Calculated properties

compound; system; functional; remark; quadrupole coupling C_Q of ¹⁷O [MHz]
amorphous InGaZnO4 of low density (5.24 g/cm³); "O atom (bonded to 2 In and 1 Zn; 3.59 Å from the defect) at an O vacancy holding one H (charge -1; as H on metal; the missing O was bonded to 2 In and 2 Zn; nearest metals In at 1.7 Å, Zn at 1.8 Å, In at 2.1 Å, Zn at 2.3 Å and Ga at 3.4 Å)"; HSE06 on r2SCAN geometries; "such values missed their lab check; a learned potential made the glass; it may ionize in a larger cell; metals trap two of the electrons, and in HSE06 such forms are almost never as stable as charge +1"; 5.08